Simulation summary

* V5CAs3 (P63/mcm), Mn substituting for V (8-fold site), 1 in 20: LDA density of electronic states g(E) within roughly 0.4 eV on either side of the Fermi level 0.895 states/eV per atom, spin polarisation of the electronic states near the Fermi level 1.26 %, total magnetic moment per cell 3.006 μB, maximum spin magnetic moment on a single atom 2.264 μB
* IrPt2B2 (C2/m, no. 12), (100) facet, 12.1 Å film: r2SCAN average distance from each atom to its closest neighbor 2.091 Å, film thickness (nucleus to nucleus) 10.40 Å, shortest interatomic distance d_min 2.000 Å
* Sr2LaInTe4 (P2/m, no. 10), I-for-Te substitution (next to 2 In, 1 La and 3 Sr), 1 in 16: HSE06 (remark: doubtful: it includes the strain energy of another functional's geometry) substitutional energy 0.21 eV
* Sb2SnTe5 (P1, no. 1): r²SCAN+D3(BJ) average volume per atom 38.8 A^3/atom
* Y2MnNi4P3 (P-4m2), neutral Ni vacancy (site 2 of 3), 40-atom cell: r2SCAN average outward relaxation of the first-neighbor shell around the defect 0.024 Å, largest displacement magnitude among host-lattice atoms 0.077 Å
* ScNbC2 (P6_3/mmc, no. 194), (11-20) facet, 4.8 Å film: HSE06 density of electronic states g(E) within roughly 0.2 eV on either side of the Fermi level 0.334 states/eV per atom
* PbFe2P4O14 (P-1): r2SCAN (remark: not the ground state) calculated maximum bandgap in the neighbourhood of the Fermi energy 1.700 eV, calculated highest occupied to lowest unoccupied eigenvalue gap 1.700 eV
* M-type GdTaO4, Cd-for-Gd substitution, 1 in 4: HSE06 (remark: doubtful: it includes the strain energy of another functional's geometry) substitutional energy 9.61 eV
* thortveitite-type Sc2Ge2O7 (C2/m, no. 12), Pd-for-Ge substitution, 1 in 6: LDA calculated highest occupied to lowest unoccupied eigenvalue gap 0.406 eV
* Cs2CuAs (Cmcm, no. 63): HSE06 G_VRH 4.80 GPa, Young's modulus (Voigt–Reuss–Hill average) 13.18 GPa, Poisson's ratio (Hill) 0.372, speed of sound (longitudinal, polycrystalline) 2.236 km s⁻¹, transverse wave speed cT in a polycrystalline solid 1.008 km s⁻¹, Debye temperature from elastic constants 103.0 K
* orthorhombic ZnSnN2 (Pna2_1, no. 33): HSE06 calculated Eg^dir 1.342 eV
* YInI6, neutral Y antisite on the In site in a sheet, 32-atom cell: HSE12s calculated maximum bandgap in the neighbourhood of the Fermi energy 2.850 eV, calculated highest occupied to lowest unoccupied eigenvalue gap 2.850 eV